Al36Fe17 (P4/mmm) (nonmagnetic calculation) was studied in r²SCAN, where its formation energy equals -0.22 eV/atom.

a (0 0 1)-oriented Ca2Hg5Cd5O12H2Cl2 surface (P2_1/m) was studied in HSE06, as a correction to r²SCAN+rVV10, where its ionisation energy by HSE06 equals 7.37 eV and its electron affinity by HSE06 at the most stable face equals 4.53 eV.

Rh2TlAs2 (I4/mmm) was studied in PBEsol, where its density equals 9.12 g/cm³, its energy above competing phases equals 67 meV/atom and its states at Fermi level equals 0.29 per eV per atom.

Zn8Zr7Li (P4/mmm) was studied in r²SCAN, where its shear modulus equals 41 GPa and its Young's modulus equals 107 GPa.

Within r²SCANh, Rb2HgH4 (Pnma) is found to have a calculated least direct gap of 4.59 eV, a calculated band gap with spin-orbit coupling of 4.40 eV and a density of 4.37 g/cm³.

a (1 1 0)-oriented TiNi2Ge surface (Fm-3m) (slab: large) was studied in BEEF-vdW, on RPBE's structures, where its adsorption energy of H by BEEF-vdW equals -0.64 eV, its adsorption energy of N by BEEF-vdW equals -1.86 eV and its adsorption energy of H less that of N by BEEF-vdW equals 1.22 eV.

SnPt2Ba (P6_3/mmc) was studied in r²SCAN, where its net magnetic moment equals 0.00 μB/atom.

Ba4Li2CsAs3 (P-3m1) was studied in r²SCAN+rVV10, where its volume equals 41.0 Å³/atom.